Lu5GaTe4(31-2) [C2/m] was studied in r²SCAN (remark: on (31−2), N next to Lu, H to Ga and Lu), where its r2SCAN NH3* dissociation barrier equals 0.94 eV, its E_TS for NH3 dissociation in r2SCAN equals -0.22 eV and its r2SCAN energy of NH3 fragments coadsorbed on neighboring sites equals -1.22 eV.
Within r²SCAN, B1 barium oxide(100) (remark: on (100), N next to Ba, H to Ba and O) is found to have a r2SCAN NH3* dissociation barrier of 0.15 eV and an E_TS for NH3 dissociation in r2SCAN of -0.33 eV.